Simulation summary

1. Ba2SnTe3 [C2/c]: HSE06 calculated least direct gap 2.27 eV
2. PbGe(BO3)2 [R-3]: r2SCAN net moment 0.00 μB/atom
3. ZrGa2 [Cmmm]: r2SCAN density 7.21 g/cm³, energy above competing phases 26 meV/atom, cohesive energy 4.41 eV/atom, states at Fermi level 0.31 per eV per atom
4. Ge5Te6 [R-3m], temperature: 300, grain: 20: Boltzmann equation in PET-MAD, on a structure that the potential relaxed and DFT didn't mean width of the phonons, as a share of their frequency, at 300 K by the Boltzmann equation in a learned potential 1.99 %, share of the lattice thermal conductivity that is tunnelling between modes at 300 K by the Boltzmann equation in a learned potential 10.54 %, share of the heat-carrying phonons' scattering that is by four-phonon collisions at 300 K by the Boltzmann equation in a learned potential 14.0 %, free path beyond which half of the heat is carried at 300 K by the Boltzmann equation in a learned potential 14.2 nm